{"formula": "adsorbate-free cubic-phase TaN(100) with structural distortion", "case": "B atom (bonded to 4 H and B; one of 2 alike) of intact adsorbed B2H6, coverage 0.65 × 10¹⁴ cm⁻²", "xc": "r²SCAN+rVV10", "remark": "the thin slab distorts; the surface is metastable, as it has a lower form; at best metastable, as a reacted form is lower", "shortest bond length B-H [Å]": 1.18, "longest bond length B-H [Å]": 1.33, "bond length B-B [Å]": 1.75, "height above the adsorbate-free surface's top heavy atom [Å]": 2.2}